Calculations on the (001) surface plane of Ti2N in Cmcm, #63 with r2SCAN yield a surface energy σ of 2.03 J/m².

With r²SCAN+rVV10, we obtain for the (107) surface plane of Sr2Cr3As2O2 in I4/mmm, #139 (remark: perhaps lowered by a distortion) a surface energy σ of 1.35 J/m².

With LDA, we obtain for CaRh2Ge2 in I4/mmm, #139 a magnetic moment of 0.00 Bohr magnetons per atom.

Calculations on YS2 in C2/m, #12 with r2SCAN yield a calculated density of 3.69 g cm⁻³, an E_hull (compound itself excluded from the hull) of 3 meV/atom and an E_coh of 5.34 eV atom⁻¹. Experimentally, YS2 (phase not stated) has a density of 4.35 g/cm³ (x-ray).